crystal; system; method; remark; per-cell infrared absorption intensity for light polarized normal to the surface [km/mol]
OH-terminated α-cristobalite SiO2(101) with 4.9 single Si-OH groups per nm²; "band of the bend of OH bonded to Si (the lower in wavenumber of 2 such; 2 modes per cell) at the reacting site before the step Ta-O-H* + HfCl4 → Ta-O-HfCl3* + HCl (earlier: TaCl5 binds at O-H and loses Cl as HCl, then H2O replaces the grafted group's Cl with OH, releasing HCl (four times)), 1.6 nm² per periodic cell"; PBEsol; not checked against measurements; 70
otherwise H-saturated Si(110) surface; band of the antisymmetric Sn-H stretch of SnH3 bonded to Si (one mode per cell) at the reacting site after the step SnH4(g) → SnH3* + H* (at two bonded surface atoms (bare Si and bare Si)), 1.3 nm² per periodic cell; PBEsol; "not checked against measurements; the product may have lower forms"; 0.0
β-Si3N4(0001) with surface densities of 6.0 nm⁻² for NH2 and 6.0 nm⁻² for NH; "band of the antisymmetric N-H stretch of NH2 bonded to Hf (the lower in wavenumber of 2 such; one mode per cell) at the reacting site after the step N-H* + N-Hf(NH2)3* → (N)2Hf(NH2)2* + NH3 (earlier: HfCl4 binds at N-H and loses Cl as HCl, then NH3 replaces the grafted group's Cl with NH2, releasing HCl (three times)), 1.5 nm² per periodic cell"; r2SCAN+rVV10; "not checked against measurements; the product may have lower forms"; 0.0
clean Ru(0001); "band of the in-plane vibration of H bonded to three Ru (mixed with the up-and-down vibration of H bonded to three Ru; the higher in wavenumber of 2 such; 3 modes per cell) at the reacting site before the step SiH2* → SiH* + H* (earlier: SiH4 dissociates at its bond to H, then the fragment gives H to the face), 1.0 nm² per periodic cell"; PBEsol; "not checked against measurements; one H had left the Si atom beforehand, which the equation doesn't show"; 1.5